Calculated properties

## hexagonal Mg3NiIn3Ge2 (P-62m), (10-10) surface plane, 12.5 Å thick film
HSE06 hybrid DFT results
DOS near EF (about ±0.2 eV): 0.264 states/eV per atom

## cubic AlB3N4 (P-43m), neutral B vacancy, 32-atom supercell, elemental reference states
rSCAN results
remark: doubtful: it includes the strain energy of another functional's geometry
energy of formation: 6.90 eV

## monoclinic LaCoAl (C2/m), (010) surface plane, 8.9 Å thick film
r2SCAN meta-GGA results
surface energy γ: 1.36 J m⁻²

## Nb3Te (Pm-3n), Ga substituting for Nb, 1 in 24
r2SCAN meta-GGA results
lattice parameter along the a axis: 5.275 Å
average of the 14 shortest interatomic distances from the doping site: 3.081 Å
relative variation of the volume per atom: 0.297 %

## tetragonal Nb3Al2 (P4/mbm)
DFT-LDA results
DOS near EF (about ±0.2 eV): 0.416 states/eV per atom

## monoclinic LiBeN (P2_1/c), substitutional As impurity at the N site, 1 out of 16
HSE06 hybrid DFT results
lattice parameter along the a axis: 4.625 Å
lattice parameter b: 4.836 Å
cell length c: 5.826 Å
average of the 3 shortest interatomic distances from the doping site: 2.154 Å
relative variation of the volume per atom: 6.604 %

## tetragonal RhPt2Zn3 (P4/mmm), (101) surface plane, 11.4 Å thick film
DFT (PBEsol) results
DOS near EF (about ±0.2 eV): 0.373 states/eV per atom

## trigonal Hf3CrAl3Ge2 (P31m), neutral Al vacancy, 27-atom supercell, elemental reference states
vdW-DF-cx results
remark: doubtful: it includes the strain energy of another functional's geometry
energy of formation: 2.10 eV